Simulation summary

HSE12s gives the (001) surface of FePt2 (I4/mmm) (5.7 Å film) (remark: doubtful: it includes the strain energy of another functional's geometry) a specific surface energy of 1.34 J/m².

HSE06 predicts that CeTi₂O₆(10-11) surface (P-31m) (d_slab = 13.0 Å) has a specific surface energy of 0.72 J/m².

PBEsol gives the (10-10) surface of Ti3Co2Cu (P-3m1) (14.5 Å film) a specific surface energy of 2.32 J/m².

mBEEF predicts that ScGeO(100) surface (P4/nmm) (d_slab = 3.7 Å) (remark: doubtful: it includes the strain energy of another functional's geometry) has a specific surface energy of 0.90 J/m².

LDA gives the (110) surface of FeCoNi3 (I4mm) (6.9 Å film) (remark: doubtful: it includes the strain energy of another functional's geometry) a specific surface energy of 2.94 J/m².

r²SCAN+SOC gives the (001) surface of YPd2Ga (Pnma) (8.3 Å film) (remark: doubtful: it includes the strain energy of another functional's geometry) a specific surface energy of 1.41 J/m².

LDA predicts that Sc₅MnCu₄(110) surface (P4/mmm) (d_slab = 4.5 Å) (remark: doubtful: it includes the strain energy of another functional's geometry) has a specific surface energy of 1.23 J/m².

HISS gives Sc₃Pt₂Sn₃(10-10) surface (P-62m) (d_slab = 12.8 Å) (remark: doubtful: it includes the strain energy of another functional's geometry) a specific surface energy of 1.51 J/m².

HSE06 predicts that Zr₄AgZn(110) surface (P4/mmm) (d_slab = 6.9 Å) (remark: doubtful: it includes the strain energy of another functional's geometry) has a specific surface energy of 1.83 J/m².

PBEsol predicts that PdIn₄(101) surface (P4/nbm) (d_slab = 6.4 Å) has a specific surface energy of 0.72 J/m².

MACE-MPA-0 (machine-learned potential) gives YSc₂N₃(100) surface (P2₁/m) (d_slab = 11.3 Å) a specific surface energy of 2.62 J/m².

HSE06 gives KRuTeO₆(11-20) surface (P312) (d_slab = 10.4 Å) (remark: not the ground state) a specific surface energy of 0.49 J/m².

BEEF-vdW predicts that the (110) surface of MgY2Te4 (C2/m) (12.2 Å film) (remark: doubtful: it includes the strain energy of another functional's geometry) has a specific surface energy of 0.50 J/m².

PBEsol gives Cd₃S₂Se(010) surface (Fdd2) (d_slab = 6.3 Å) a specific surface energy of 0.41 J/m².

HSE06 predicts that Au₂Sn₃(10-11) surface (R-3c) (d_slab = 8.8 Å) (remark: doubtful: it includes the strain energy of another functional's geometry) has a specific surface energy of 0.43 J/m².

HISS predicts that Ta₄Pd(010) surface (Fmmm) (d_slab = 9.0 Å) (remark: doubtful: it includes the strain energy of another functional's geometry) has a specific surface energy of 2.59 J/m².

r²SCAN+D3(BJ)-ATM predicts that In₅N₃P₂(11-20) surface (R3m) (d_slab = 7.5 Å) has a specific surface energy of 0.81 J/m².

r²SCAN+D4 predicts that magnesium boron nitride(0001) surface (P6₃/m) (d_slab = 6.7 Å) has a specific surface energy of 0.90 J/m².

MACE-MPA-0 (machine-learned potential) predicts that Ba₂OHI(100) surface (C2/m) (d_slab = 18.2 Å) has a specific surface energy of 0.30 J/m².

LDA predicts that CoFe(110) surface (Pm-3m) (d_slab = 7.9 Å) has a specific surface energy of 2.83 J/m².

HSE06 gives Ti₄C₂AsP(11-20) surface (P-6m2) (d_slab = 6.3 Å) (remark: doubtful: it includes the strain energy of another functional's geometry) a specific surface energy of 2.31 J/m².

vdW-DF3-opt2 gives AgCu₃(101) surface (P4/nmm) (d_slab = 8.0 Å) (remark: doubtful: it includes the strain energy of another functional's geometry) a specific surface energy of 1.61 J/m².

PBEsol+D3(BJ) gives the (100) surface of BaMg2AuAg (I4mm) (8.9 Å film) (remark: doubtful: it includes the strain energy of another functional's geometry) a specific surface energy of 1.06 J/m².

As measured, CeO2 (Fm-3m) has a mean surface energy of 1.16 J/m² (surface enthalpy, anhydrous surface, averaged over facets, calorimetry on nanoparticles). PBEsol+D3(BJ) predicts that the (111) surface of ceria (CeO2) (Fm-3m) (6.2 Å film) (remark: doubtful: it includes the strain energy of another functional's geometry) has a specific surface energy of 1.22 J/m².